Q: What does DFT-PBEsol give for CMo2NTi2 [I-4m2, #119]?
A: The D(E) averaged from about 0.2 eV below to about 0.2 eV above E_F is 0.795 states/eV per atom.